Q: What does rev-vdW-DF2 give for In in place of one Si atom 1.5 Å below the Si-terminated CoSi2(111) surface (remark: this method missed its lab check on pure metals; the thin clean slab is slightly more stable with its upper planes slid; metastable, as the impurity lies lower away from the site)?
A: The ΔE for host + InH3(g) → host with In in place of one Si + 3/2 H2(g) + Si(s) is 0.01 eV and the seg. energy (ref. like site at depth 6.1 Å, negative favors this site) is 0.15 eV.

Q: What does r2SCAN on r2SCAN+rVV10 geometries give for an S atom (bonded to H, and to 3 Cu of the surface) of intact adsorbed SH on bare Cu(111) surface (coverage = 1.14/nm2)?
A: The Bader charge on S in the ground state is -0.34 e, the Q_Bader of S (final state, incl. core-hole charge) is -0.35 e and the gain in QTAIM electron population of the adsorbate due to the core hole (exaggerates the charge transfer) is 0.70.